Compound & Case & Method & Remark & Result \\
\hline
the reaction Mo((CH3)3CN)2(N(CH3)2)2* → Mo((CH3)3CN)2(CH3NCH2)(N(CH3)2)* + H* on Mo(110) precovered with 24.0 B per nm² & 1.75 nm² cell & optB88-vdW//rev-vdW-DF2 & the same calculation in rev-vdW-DF2 missed its lab check on clean surfaces' barriers; the barrier may be too high, as the path starts above the reactants' lowest state; the search may have missed a lower arrangement of the layer & activation barrier relative to the adsorbed reactant 1.79 eV; reverse E$_{a}$ relative to isolated adsorbed products 2.02 eV; TS energy vs. gas-phase reactant -2.31 eV \\
CH₂C(O)CHCCHCH* dissociation to CH₂C(O)CHCCHC* + H* at the (111) surface of rhodium & - & r²SCAN+rVV10//rev-vdW-DF2 & the same calculation in rev-vdW-DF2 missed its lab check; the slab's lower magnetic state isn't used & activation barrier relative to the adsorbed reactant 0.51 eV \\
reaction Ru(CH3C(O)CC(CH3)O)(acac)2* → Ru(acac)2* + CH3C(O)CC(CH3)O* on Ru/Si-terminated CsCl-type RuSi(110) & acac: acetylacetonate & optB88-vdW//rev-vdW-DF2 & the same calculation in rev-vdW-DF2 missed its lab check & activation barrier relative to the adsorbed reactant 0.44 eV \\
Cl loss from MoO$_{2}$Cl* to give MoO$_{2}$* and Cl* on the Si-terminated (10-11) facet of hexagonal-phase MoSi$_{2}$ & - & optB88-vdW//rev-vdW-DF2 & the same calculation in rev-vdW-DF2 missed its lab check & activation barrier relative to the adsorbed reactant 0.61 eV \\
the reaction BOC(CH3)(CHC(CH3)(O))* → acac* + B* on Ir(211) & acac: acetylacetonate & rev-vdW-DF2 & this method missed its lab check & activation barrier relative to the adsorbed reactant 1.14 eV \\
Al(CH$_{2}$CHCH$_{2}$)(CH$_{3}$)* → Al(CH$_{3}$)* + CH$_{2}$CHCH$_{2}$* on Al/Co-terminated CoAl(110) & - & RPBE//rev-vdW-DF2 & - & activation barrier relative to the adsorbed reactant 0.17 eV \\
the reaction cyclo[CCHCHCHCH]* → cyclo[CCCHCHCH]* + H* on Al-terminated γ-TiAl(110) & - & r²SCAN+rVV10//rev-vdW-DF2 & the same calculation in rev-vdW-DF2 missed its lab check; the slab's lower magnetic state isn't used & activation barrier relative to the adsorbed reactant 0.10 eV \\
Ni(CH$_{2}$CHCH$_{2}$)* → Ni(CH$_{2}$CCH$_{2}$)* + H* on the Si-terminated NiSi$_{2}$(111) surface & - & RPBE//rev-vdW-DF2 & the barrier may be too low, as DFT didn't follow the whole path & activation barrier relative to the adsorbed reactant 1.71 eV \\
H-transfer step from adsorbed CH$_{2}$CO to the W(110) surface, CH$_{2}$CO* → CHCO* + H* & - & optB88-vdW//rev-vdW-DF2 & the same calculation in rev-vdW-DF2 missed its lab check & activation barrier relative to the adsorbed reactant 0.62 eV; TS energy vs. gas-phase reactant -2.31 eV \\
reaction Ru(C2H5)Cp(CO)2* → RuCp(CO)2* + C2H5* on Ru(0001) precovered with 3.8 NH per nm² & supercell area of 1.59 nm² & r²SCAN+rVV10//rev-vdW-DF2 & the same calculation in rev-vdW-DF2 missed its lab check on clean surfaces' barriers & activation barrier relative to the adsorbed reactant 0.71 eV; TS energy vs. gas-phase reactant -2.05 eV; ΔΔE_TS (covered − clean, each vs. gas phase) 0.87 eV \\
bond-breaking step that turns adsorbed CH$_{3}$NHCHCH$_{2}$ into adsorbed CH$_{3}$NHCCH$_{2}$ plus hydrogen adatom on Co/Si-terminated CoSi(100) & - & r²SCAN+rVV10//rev-vdW-DF2 & the same calculation in rev-vdW-DF2 missed its lab check; the slab's lower magnetic state isn't used & activation barrier relative to the adsorbed reactant 0.88 eV; TS energy vs. gas-phase reactant -1.15 eV \\
the reaction cyclo[CH(SiI)CHCHCHCH]* → (Cp)* + SiI* on Si-terminated C54-TiSi2(111) & - & rev-vdW-DF2 & this method missed its lab check & activation barrier relative to the adsorbed reactant 0.68 eV \\
reaction Sc(CH3C(O)CHC(CH2)O)(acac)* → Sc(acac)* + CH3C(O)CHC(CH2)O* on Al/Sc-terminated Al3Sc(111) & acac: acetylacetonate & RPBE//rev-vdW-DF2 & - & activation barrier relative to the adsorbed reactant 1.64 eV \\
CH$_{2}$CHC* → CHCHC* + H* on the Si-terminated TaSi$_{2}$(10-12) surface & - & rev-vdW-DF2 & this method missed its lab check; the surface itself rearranges & activation barrier relative to the adsorbed reactant 0.61 eV \\
reaction Co(acac)* → Co* + acac* on Co(0001) & acac: acetylacetonate & RPBE//rev-vdW-DF2 & the saddle has no imaginary mode on a rigid slab & activation barrier relative to the adsorbed reactant 0.63 eV \\
Ti(C$_{6}$H$_{6}$)(NH$_{3}$)* → Ti(NH$_{3}$)* + C$_{6}$H$_{6}$* on N/Ti-terminated TiN(100) & - & rev-vdW-DF2 & this method missed its lab check & activation barrier relative to the adsorbed reactant 1.68 eV \\
dissociation of adsorbed CH$_{3}$CH$_{2}$C into adsorbed CH$_{3}$CHC and H on Mo/N-terminated β-Mo$_{2}$N(001) & - & r²SCAN+rVV10//rev-vdW-DF2 & the same calculation in rev-vdW-DF2 missed its lab check & activation barrier relative to the adsorbed reactant 0.37 eV \\
O-transfer step from adsorbed CF$_{2}$O to the Cu(111) surface, CF$_{2}$O* → CF$_{2}$* + O* & - & r²SCAN+rVV10//rev-vdW-DF2 & the same calculation in rev-vdW-DF2 missed its lab check & activation barrier relative to the adsorbed reactant 1.25 eV; TS energy vs. gas-phase reactant 0.99 eV \\
the reaction Al(CH3CH(CH2)CH3)2(hfac)* → Al(CH3CH(CH2)CH3)2* + hfac* on Al-terminated θ-CuAl2(001) & hfac: hexafluoroacetylacetonate & rev-vdW-DF2 & this method missed its lab check; DFT didn't follow the whole path & activation barrier relative to the adsorbed reactant 0.86 eV; TS energy vs. gas-phase reactant -1.83 eV \\
bond-breaking step that turns adsorbed CH$_{3}$CCHC(CH$_{3}$)O into adsorbed CH$_{3}$CCHCCH$_{3}$ plus oxygen adatom on Al/Ir-terminated IrAl(110) & - & RPBE//rev-vdW-DF2 & - & activation barrier relative to the adsorbed reactant 0.62 eV \\
reaction CH3C* → CH3* + C* on Si-terminated HfSi(210) (axes b < c < a) & - & rev-vdW-DF2 & this method missed its lab check & activation barrier relative to the adsorbed reactant 2.00 eV \\
decomposition of adsorbed Al(N(CH$_{3}$)$_{2}$)Cl$_{2}$ to surface-bound Al(N(CH$_{3}$)$_{2}$)Cl and one Cl adatom on the Al-terminated (100) surface of RuAl & - & RPBE//rev-vdW-DF2 & - & activation barrier relative to the adsorbed reactant 0.42 eV; TS energy vs. gas-phase reactant -1.25 eV \\
the reaction CHNH* → CH* + NH* on Si-terminated MnP-type RhSi(011) (axes b < a < c) & - & RPBE//rev-vdW-DF2 & - & activation barrier relative to the adsorbed reactant 1.88 eV \\
AlBr* → Al* + Br* on Al-terminated Al$_{3}$Ti(110) & - & r²SCAN+rVV10//rev-vdW-DF2 & the same calculation in rev-vdW-DF2 missed its lab check & activation barrier relative to the adsorbed reactant 0.75 eV; TS energy vs. gas-phase reactant -1.80 eV \\